With r²SCAN+rVV10//rev-vdW-DF2, we obtain for the fragmentation of surface-bound Mo(NH3)Cl2 into surface-bound MoCl2 and NH3 on the (001) face of beta-Mo2N terminated by molybdenum and nitrogen (remark: this method puts whole depositions too far uphill; the program warned about an electronic state) a reaction energy with each species adsorbed separately of 0.07 eV.
With rev-vdW-DF2, we obtain for the reaction MoOI3* → MoOI2* + I* on Mo(110) precovered with 14.3 Si per nm² (1.12 nm² cell) (remark: this method puts whole depositions too far uphill; the surface itself rearranges) a reaction energy with each species adsorbed separately of -0.11 eV.